DFT results

rhombohedral TlAg$_2$IO$_6$ (R$\bar{3}$, rhombohedral) / r2SCAN+rVV10 / density: 8.32 g/cm³ / energy above competing phases: 47 meV/atom / cohesive energy: 3.14 eV/atom